First-principles data

| crystal | symmetry | theory | result |
|---|---|---|---|
| orthorhombic BiCo2Mn | No. 71 | GGA-PBEsol | total magnetic moment per atom 1.50 μB/atom |
| trigonal CaINSr | No. 164 | r²SCAN | lowest optical phonon frequency at Γ (imaginary shown as negative) 49.63 cm⁻¹; mean phonon thermal conductivity κph at a temperature of 300 K 3.001 W m-1 K-1; 300 K lattice thermal conductivity (LTC) transverse to the c axis 3.641 W m-1 K-1; phonon thermal conductivity along the c-axis at 300 K 1.721 W m-1 K-1; average κL at 300 K (isotopically pure) 3.006 W m-1 K-1 |
| rhombohedral Ga3In2N3Sb2 | No. 160 | MACE-MPA-0 (machine-learned potential) | E_f -0.04 eV per atom |
| trigonal ordered ZrS1.5Se0.5 | No. 156 | r2SCAN+D3(BJ) | computed smallest valence-to-conduction band gap at the same k-point 1.059 eV |